Computed values

According to HSE06-D3//r2SCAN+rVV10, InMe3 adsorbed on Si0.5Ge0.5(100), with OH on each dimer's Si and H on its Ge, on alternate sides of the row (molecular adsorbate, areal density 0.82 nm⁻²) (remark: not checked against measurements; one random arrangement of the alloy; at best metastable, as a reacted form is lower in r2SCAN+rVV10) has an adsorbate binding energy Eb (more negative = stronger binding) of -1.10 eV.
According to RPBE-D3//r2SCAN+rVV10, acetic acid adsorbed on 4H-SiC(0001), with one OH on each top Si atom (molecular adsorbate, areal density 1.02 nm⁻²) (remark: not checked against measurements; an idealized termination) has an adsorbate binding energy Eb (more negative = stronger binding) of -0.49 eV.
According to ωB97M-V//r2SCAN+rVV10, O3/chlorinated m-HfO2(-111) with 2.3 terminal + 6.9 bridging Cl nm⁻² (molecular adsorbate, areal density 0.76 nm⁻²) (remark: not checked against measurements; at best metastable, as a reacted form is lower in r2SCAN+rVV10) has an adsorbate binding energy Eb (more negative = stronger binding) of -0.22 eV.
At the RPA@PBEsol//r2SCAN+rVV10 level, HfCl4 adsorbate on F-modified α-cristobalite SiO2(101) (F: 4.9 nm⁻²) (molecular adsorbate, areal density 0.61 nm⁻²) (remark: not checked against measurements) shows an adsorbate binding energy Eb (more negative = stronger binding) of -0.30 eV.
At the r2SCAN+rVV10//rev-vdW-DF2 level, SiI3OH on Si-terminated Mo5Si3(110) (remark: the same calculation in rev-vdW-DF2 missed its lab check) shows an adsorption energy ΔE_ads (exothermic negative) of -1.05 eV and an E_form using H2O, SiH4, HI and H2 gases as references of -4.00 eV.
According to rev-vdW-DF2//r2SCAN+rVV10, AlCl3 on clean MgO(100) (molecular adsorbate, areal density 0.71 nm⁻²) (remark: not checked against measurements; counts from the monomer, though the vapour can be largely dimers) has an adsorbate binding energy Eb (more negative = stronger binding) of -2.54 eV.
At the r2SCAN+rVV10 in VASP level, butanal adsorbed on bare α-MoO3(010) (molecular adsorbate, areal density 0.77 nm⁻²) shows an adsorbate binding energy Eb (more negative = stronger binding) of -0.52 eV.
At the RPBE//rev-vdW-DF2 level, RuCl3 adsorbed on Al-terminated RuAl(100) (remark: the same calculation in rev-vdW-DF2 missed its lab check; a bond is so stretched that an adsorbate may be little more than its pieces; some starts fell apart, so it may be short-lived) shows an adsorption energy ΔE_ads (exothermic negative) of -4.74 eV and a reaction energy of formation from solid ruthenium, gaseous HCl and gaseous H2 of -2.54 eV.
According to rev-vdW-DF2, benzene adsorbed on TiN(111), with a full layer of NH in the places of the next N (molecular adsorbate, areal density 1.08 nm⁻²) (remark: not checked against measurements; an idealized termination) has an adsorbate binding energy Eb (more negative = stronger binding) of -0.40 eV.
According to RPA@PBEsol//r2SCAN+rVV10, NH3 adsorbed on Ru(0001)-(2×2)-O with 0.25 ML O in hcp hollows (molecular adsorbate, areal density 0.99 nm⁻²) (remark: not checked against measurements) has an adsorbate binding energy Eb (more negative = stronger binding) of -1.46 eV.
At the RPBE//rev-vdW-DF2 level, adsorbed TaI3 on ε-TaN(10-11) (N termination) (remark: the same calculation in rev-vdW-DF2 missed its lab check; some starts fell apart, so it may be short-lived) shows an adsorption energy ΔE_ads (exothermic negative) of -4.67 eV and a reaction energy of formation from solid tantalum, gaseous HI and gaseous H2 of -4.66 eV.
According to HSE06-D3//r2SCAN+rVV10, AlMe2Cl adsorbed on InP(100)-(2×2), ending in P dimers with one H each (molecular adsorbate, areal density 0.72 nm⁻²) (remark: not checked against measurements; counts from the monomer, though the vapour can be largely dimers; at best metastable, as a reacted form is lower in r2SCAN+rVV10) has an adsorbate binding energy Eb (more negative = stronger binding) of -1.61 eV.
According to vdW-DF2, SiHCl3 on clean Cu(111) (molecular adsorbate, areal density 1.14 nm⁻²) (remark: the same calculation in r2SCAN+rVV10 missed its lab check; at best metastable, as a reacted form is lower in r2SCAN+rVV10) has an adsorbate binding energy Eb (more negative = stronger binding) of -0.35 eV.
According to rev-vdW-DF2//r2SCAN+rVV10, ZrCl4 on the unpassivated (10-10) face of wurtzite ZnO (molecular adsorbate, areal density 0.75 nm⁻²) (remark: not checked against measurements) has an adsorbate binding energy Eb (more negative = stronger binding) of -3.54 eV.
At the RPBE//rev-vdW-DF2 level, Al(pentane-2,4-dionato)I2 adsorbate on RhAl(110) with mixed Al/Rh termination (acac: acetylacetonate) (remark: the same calculation in rev-vdW-DF2 missed its lab check; an adsorbate has partly split; some starts fell apart, so it may be short-lived) shows an adsorption energy ΔE_ads (exothermic negative) of -1.47 eV and a formation energy w.r.t. Al(s) + CH4(g) + H2O(g) + HI(g) + H2(g) of 1.05 eV.
At the RPBE//rev-vdW-DF2 level, Al/Ir-terminated IrAl(110) with adsorbed N2 (remark: the same calculation in rev-vdW-DF2 missed its lab check) shows an adsorption energy ΔE_ads (exothermic negative) of -0.20 eV and a formation energy referenced to gas-phase NH3 and H2 of 1.41 eV.
According to RPBE-D3//r2SCAN+rVV10, SiMe3(NMe2) adsorbed on hydroxylated bixbyite Y2O3(111), with 3.1 bridging OH per nm² (coverage 0.52 per nm², intact) (remark: not checked against measurements) has an adsorbate binding energy Eb (more negative = stronger binding) of -0.89 eV.
At the CCSD(T)-corrected RPA+rSE//r2SCAN+rVV10 level, HCl adsorbed on the clean β-Si3N4(0001) surface (molecular adsorbate, areal density 0.67 nm⁻²) (remark: not checked against measurements; the surface is metastable, as it has a lower form; at best metastable, as a reacted form is lower in r2SCAN+rVV10) shows an adsorbate binding energy Eb (more negative = stronger binding) of -0.69 eV.
According to rev-vdW-DF2//r2SCAN+rVV10, ClF3 adsorbate on a hydroxylated TiO2(001) anatase surface with a terminal OH coverage of 4.7 per nm² (molecular adsorbate, areal density 0.78 nm⁻²) (remark: not checked against measurements; partly dissociated, with a bond stretched by over 18%; the real surface's reconstruction is left out) has an adsorbate binding energy Eb (more negative = stronger binding) of -0.89 eV.
At the rev-vdW-DF2 level, SiF2 on the (110) surface of tungsten (remark: this method missed its lab check) shows an adsorption energy ΔE_ads (exothermic negative) of -2.49 eV and a reaction energy to form it from the gases HF, SiH4 and H2 of -3.59 eV.
According to optB88-vdW, PCl3 adsorbed on bare TiSi2(001), Strukturbericht type C54 (molecular adsorbate, areal density 0.64 nm⁻²) (remark: not checked against measurements; the thin slab distorts; the surface is metastable, as it has a lower form; at best metastable, as a reacted form is lower in r2SCAN+rVV10) has an adsorbate binding energy Eb (more negative = stronger binding) of -1.39 eV.
At the HSE06-D3//r2SCAN+rVV10 level, C2H6 adsorbate on a fluorinated m-ZrO2(-111) slab, 18.0 F atoms/nm² (molecular adsorbate, areal density 0.75 nm⁻²) (remark: not checked against measurements; the surface is metastable, as it has a lower form) shows an adsorbate binding energy Eb (more negative = stronger binding) of -0.29 eV.
According to optB88-vdW//rev-vdW-DF2, HCOOH adsorbed on Mo(110) precovered with 7.1 F per nm² (1.12 nm² cell) (remark: the same calculation in rev-vdW-DF2 missed its lab check on clean surfaces; the layer rearranges into a higher form than its reference, and a lower one may exist) has an adsorption energy ΔE_ads (exothermic negative) of -1.33 eV and an adsorption energy difference from the bare surface (positive if weaker) of 0.39 eV.
At the optB88-vdW//rev-vdW-DF2 level, CH3CHNH on the (111) surface of rhodium (remark: the same calculation in rev-vdW-DF2 missed its lab check) shows an adsorption energy ΔE_ads (exothermic negative) of -1.58 eV and a reaction energy to form it from the gases CH4, NH3 and H2 of 1.10 eV.
At the rev-vdW-DF2//r2SCAN+rVV10 level, HfCl4 on clean AlN(10-10) (molecular adsorbate, areal density 1.08 nm⁻²) (remark: not checked against measurements) shows an adsorbate binding energy Eb (more negative = stronger binding) of -4.70 eV.
According to rev-vdW-DF2//r2SCAN+rVV10, CoCp2 adsorbed on hydroxylated hexagonal La2O3(0001), with 10.0 OH per nm² (molecular adsorbate, areal density 0.83 nm⁻²) (remark: not checked against measurements; one of several forms of this termination; the surface is metastable, as it has a lower form) has an adsorbate binding energy Eb (more negative = stronger binding) of -0.61 eV.
At the rev-vdW-DF2//r2SCAN+rVV10 level, pyrrole adsorbed on Si(100)-(2×1), with one Cl on each dimer atom (coverage 0.85 per nm², intact) (remark: not checked against measurements) shows an adsorbate binding energy Eb (more negative = stronger binding) of -0.27 eV.
According to ωB97M-V//r2SCAN+rVV10, acetic acid adsorbed on fluorinated β-Ga2O3(010), with 2.9 terminal F and 8.7 bridging F per nm² (coverage 0.73 per nm², intact) (remark: not checked against measurements; the surface is metastable, as it has a lower form) has an adsorbate binding energy Eb (more negative = stronger binding) of -1.85 eV.
According to r2SCAN+rVV10//rev-vdW-DF2, Co/Si-terminated CoSi2(110) with adsorbed SiH2I2 (remark: the same calculation in rev-vdW-DF2 missed its lab check) has an adsorption energy ΔE_ads (exothermic negative) of -1.06 eV and a reaction energy to form it from the gases HI, SiH4 and H2 of -2.46 eV.
At the ωB97M-V//r2SCAN+rVV10 level, N2O adsorbed on amorphous Al2O3 with 7.2 F per nm² (molecular adsorbate, areal density 0.90 nm⁻²) (remark: not checked against measurements; one small patch, and a learned potential made the glass; the surface is metastable, as it has a lower form) shows an adsorbate binding energy Eb (more negative = stronger binding) of -0.68 eV.
At the r2SCAN+rVV10 level, BCl3 adsorbed on amorphous InGaZnO4 with 6.9 OH per nm² (coverage 0.86 per nm², intact) (remark: not checked against measurements; one small patch, and a learned potential made the glass; the surface is metastable, as it has a lower form; a bond of the surface opens) shows an adsorbate binding energy Eb (more negative = stronger binding) of -2.42 eV.
According to optB88-vdW//rev-vdW-DF2, the O2 adsorbate on the Si termination of HfSi(210) (axis convention b < c < a) (remark: the same calculation in rev-vdW-DF2 missed its lab check; some starts fell apart, so it may be short-lived) has an adsorption energy ΔE_ads (exothermic negative) of -2.97 eV and a formation energy referenced to gas-phase H2O and H2 of 1.80 eV.